Computed values

When intermetallic Rb2Hg7 (P-3m1) is calculated with PBEsol + spin-orbit coupling, the ħω_p is 4.0 eV, the ⟨v_F²⟩^(1/2) is 0.73 ×10⁶ m/s, the logarithmic moment ω_ln of the Eliashberg function is 3.8 meV, the coupling-weighted RMS phonon energy is 4.9 meV, the product λ⟨ω²⟩ of electron-phonon coupling strength and mean-square phonon energy is 17 meV² and the median phonon energy weighted by α²F(ω)/ω is 3.7 meV.
We ran r²SCAN+rVV10 and HSE06 on the lanthanum aluminum vanadium selenide La3AlVSe7 (P63) and found that its maximum e_33 over all directions is 1.19 C/m², its max. longitudinal piezo coefficient d is 52.3 pC/N, its largest shear component of the piezoelectric strain tensor is 58.5 pC/N, its magnitude of the hydrostatic piezoelectric strain constant is 7.0 pC/N, its maximum g_33 over all directions is 247 mV m/N and its maximum k_t² is 13.9 %.
When the cobalt tin germanide Co3SnGe2 (P6/mmm) is calculated with DFT (r2SCAN), the energy below which phonons contribute half of the electrical resistivity at 77 K is 14 meV.
We ran HSE06 + spin-orbit coupling on conduction electrons in InGeS3 (P-31m) and found that its absolute Seebeck coefficient S(T = 300 K) at doping level N = 1e+18 cm⁻³ is -293 uV/K, its absolute Seebeck coefficient S(T = 300 K) at doping level N = 1e+19 cm⁻³ is -121 uV/K and its absolute Seebeck coefficient S(T = 300 K) at doping level N = 1e+20 cm⁻³ is -32 uV/K.
We ran DFT (r2SCAN) on calcium scandate (Cmcm) and found that its percent a-axis strain at 1% volumetric strain is 0.32, its per cent change in b-axis length for a unit-cell volume change of 1 per cent is 0.30 and its percent change in lattice parameter c per 1% change in volume is 0.38.
When the erbium nickel phosphide ErNiP (P63/mmc) is calculated with DFT (r2SCAN), the ħω_p is 3.7 eV, the ⟨v_F²⟩^(1/2) is 0.44 ×10⁶ m/s, the N_↑(E_F) + N_↓(E_F) is 0.44 per eV per atom, the electron-phonon coupling strength is 0.33, the transport EPC parameter is 0.35 and the phonon energy at which the cumulative transport electron-phonon coupling reaches half its total is 18 meV.
When Bi4In2S9 (P-3c1) is calculated with r²SCAN+rVV10, the bismuth phonon band centre is 75 cm⁻¹, the indium phonon band centre is 109 cm⁻¹ and the sulfur phonon band centre is 201 cm⁻¹.
We ran HSE06 + spin-orbit coupling on CuIn2AsS2 (I-4m2) and found that its number density of carriers of each sign without doping at 600 K is 4e+16 cm⁻³ and its number density of carriers of each sign without doping at 900 K is 6.5e+17 cm⁻³.
We ran r²SCAN+rVV10 on NaOH·H2O (Pbca) and found that its RMS atomic displacement (H, a axis, 298 K) is 0.179 Å, its rms displacement of H along the b axis at 298 K is 0.167 Å and its root mean square atomic displacement (H, ∥ c, 298 K) is 0.172 Å.
We ran DFT (r2SCAN) on Zr2Ni2GaBi (I-42d) and found that its c_V(298 K) is 0.244 J g⁻¹ K⁻¹.
We ran r²SCAN + spin-orbit coupling on conduction electrons in rubidium potassium indium fluoride Rb2KInF6 (P21/c) and found that its absolute Seebeck coefficient S(T = 900 K) at doping level N = 1e+18 cm⁻³ is -566 uV/K, its absolute Seebeck coefficient S(T = 900 K) at doping level N = 1e+19 cm⁻³ is -369 uV/K and its absolute Seebeck coefficient S(T = 900 K) at doping level N = 1e+20 cm⁻³ is -183 uV/K.
We ran DFT (r2SCAN) on intermetallic Mg2Cu (Fddd) and found that its temperature coefficient of resistivity at 300 K is 0.37 % per K, its volume resistivity at 77 K is 0.91 μΩ cm, its ρ_wire (8 nm, 300 K, best of three axes) is 18 μΩ cm, its current-weighted electron mean free path at 300 K is 23 nm, its Drude momentum relaxation time at 300 K is 23 fs and its electron thermal conductivity k_e at 300 K (WF law) is 110 W/m-K.
We ran r²SCAN+rVV10 on the thorium rhodium antimonide ThRhSb (F-43m) (at 300 K) and found that its phonon thermal conductivity (κ_ph) is 4.2 W/m-K, its lattice contribution to thermal conductivity in the isotopically pure limit is 4.2 W/m-K, its lattice thermal conductivity at a grain size of 100 nm is 3.2 W/m-K, its thermal diffusivity due to phonons is 2.6 mm²/s, its C_V is 1.62 MJ/(m³ K) and its heat-capacity-weighted anharmonic linewidth-to-frequency ratio in percent is 1.5.
When electrons in MgCdTeSe (I212121) is calculated with r²SCAN + spin-orbit coupling, the absolute Seebeck coefficient S(T = 300 K) at doping level N = 1e+18 cm⁻³ is -274 uV/K, the absolute Seebeck coefficient S(T = 300 K) at doping level N = 1e+19 cm⁻³ is -107 uV/K and the absolute Seebeck coefficient S(T = 300 K) at doping level N = 1e+20 cm⁻³ is -29 uV/K.
When conduction electrons in barium strontium titanium oxide Ba2SrTi3O9 (Cmm2) is calculated with HSE06 + spin-orbit coupling, the largest ratio of power factor to scattering time at 300 K is 8.6 ×10¹⁰ W/(m K² s), the largest ratio of power factor to scattering time at 600 K is 23 ×10¹⁰ W/(m K² s) and the largest ratio of power factor to scattering time at 900 K is 42 ×10¹⁰ W/(m K² s).
When trilithium hexafluoroaluminate (Pna21) is calculated with DFT (r2SCAN), the electronic part of the relative permittivity (ε_el) is 1.93, the lattice contribution to the permittivity ε_latt is 5.27, the RI is 1.39, the birefringence is 0.009, the normal-incidence reflectivity from ε_∞ is 0.027 and the α_el is 5.30 Å³ per formula unit. When it is measured, the refractive index is 1.3714.
We ran HSE06 + spin-orbit coupling on conduction electrons in rubidium tetracyanoplatinate(II) (Imma) and found that its absolute Seebeck coefficient S(T = 600 K) at doping level N = 1e+18 cm⁻³ is -593 uV/K, its absolute Seebeck coefficient S(T = 600 K) at doping level N = 1e+19 cm⁻³ is -396 uV/K, its absolute Seebeck coefficient S(T = 600 K) at doping level N = 1e+20 cm⁻³ is -213 uV/K and its absolute Seebeck coefficient S(T = 600 K) at doping level N = 1e+21 cm⁻³ is -55 uV/K.
When kutnohorite CaMn(CO3)2 (at 300 K) is calculated with r²SCAN+U, the cubic-to-harmonic force ratio in percent at classical thermal displacements is 13, the % of heat-carrying phonon scattering from 4ph processes is 19 and the 100 × κ_C/(κ_P + κ_C) is 9.
We ran HSE06 + spin-orbit coupling on holes in K3LiP2O7 (C2221) (remark: The holes are so heavy that they may hop rather than move in bands, which the calculation assumes) and found that its absolute Seebeck coefficient S(T = 300 K) at doping level N = 1e+18 cm⁻³ is 768 uV/K, its absolute Seebeck coefficient S(T = 300 K) at doping level N = 1e+19 cm⁻³ is 569 uV/K, its absolute Seebeck coefficient S(T = 300 K) at doping level N = 1e+20 cm⁻³ is 371 uV/K and its absolute Seebeck coefficient S(T = 300 K) at doping level N = 1e+21 cm⁻³ is 175 uV/K.
When SrInAsO (P63mc) is calculated with DFT (r2SCAN), the root mean square atomic displacement (O, ∥ c, 298 K) is 0.099 Å and the rms thermal displacement of O atoms normal to the c axis at 298 K is 0.107 Å.
When CoGeTe3 (R-3) (at 300 K) is calculated with r²SCAN+rVV10, the phonon thermal conductivity (κ_ph) is 11 W/m-K, the lattice contribution to thermal conductivity in the isotopically pure limit is 11 W/m-K, the lattice thermal conductivity at a grain size of 100 nm is 4.5 W/m-K, the thermal diffusivity due to phonons is 7.0 mm²/s, the C_V is 1.53 MJ/(m³ K) and the heat-capacity-weighted anharmonic linewidth-to-frequency ratio in percent is 1.4.
When CaZn2TeO6 (R3) is calculated with DFT (r2SCAN), the frequency of the strongest Raman-active phonon is 718 cm⁻¹, the area fraction of the most intense Raman line in per cent is 46, the scattering efficiency of the strongest Raman line is 170 ×10⁻⁹ per cm per sr, the Raman scattering efficiency dS/dΩ summed over all modes is 370 ×10⁻⁹ per cm per sr and the orientationally averaged clamped-ion permittivity is 3.81.
When Sc3AgGa5 (P-62m) is calculated with DFT (r2SCAN), the ħω_p is 3.1 eV, the ⟨v_F²⟩^(1/2) is 0.34 ×10⁶ m/s, the N_↑(E_F) + N_↓(E_F) is 0.57 per eV per atom, the electron-phonon coupling strength is 0.83, the transport EPC parameter is 0.74 and the phonon energy at which the cumulative transport electron-phonon coupling reaches half its total is 15 meV.
We ran DFT (r2SCAN) on InRuO4 (P2/c) (at 600 K) and found that its 50% thermal conductivity accumulation frequency at 100 nm grain size is 91 cm⁻¹ and its 90% thermal conductivity accumulation frequency at 100 nm grain size is 262 cm⁻¹.